{"compound": "Mg₆Cd₆Sn₁₂P₂₃I", "space_group": "P1", "method": "HSEsol", "formation energy [eV/atom]": -0.22}
{"compound": "NaSb2Te4", "space_group": "R-3m", "method": "r²SCAN+rVV10", "formation energy [eV/atom]": -0.32}
{"compound": "SrMo₂O₇", "space_group": "P-1", "method": "r2SCAN", "formation energy [eV/atom]": -2.45}
{"compound": "Cu₂HfO₄", "space_group": "I4₁/a", "method": "r²SCAN+U", "formation energy [eV/atom]": -2.10}